{"compound": "Pt2Mo-type Ni2V", "method": "r2SCAN meta-GGA", "RMS atomic displacement (V, a axis, 298 K) [angstrom]": 0.076, "rms vibrational amplitude of V in the b direction at 298 K [angstrom]": 0.062, "298 K rms displacement ⟨u_c²⟩^(1/2) of vanadium atoms [angstrom]": 0.063, "RMS atomic displacement (Ni, a axis, 298 K) [angstrom]": 0.069, "rms vibrational amplitude of Ni in the b direction at 298 K [angstrom]": 0.066, "298 K rms displacement ⟨u_c²⟩^(1/2) of nickel atoms [angstrom]": 0.065}